First-principles data

Calculations on tetragonal LiYS2 [I4_1/amd, tetragonal] with r2SCAN+D3(BJ) (remark: without LO-TO splitting) yield an ω_max(Γ) of 300 1/cm.
With r²SCAN, we obtain for Ca4H6BrCl [C2/m] (+1.5% biaxial strain in the (010) plane) a total (electronic + ionic) dielectric constant of 14.
Calculations on cubic TiFeNiAl [F-43m, cubic] with HSE06 (remark: doubtful) yield an electronic density of states near the Fermi level (within about 0.2 eV) of 0.205 states/eV per atom, a degree of spin polarisation around EF of 94.13 % and a maximum atom-resolved spin moment of 1.627 μ_B.
Calculations on AlB2-type ScB2 with LDA yield a lowest q = 0 optical phonon frequency ν_opt (minus sign if imaginary) of 435.3 1/cm.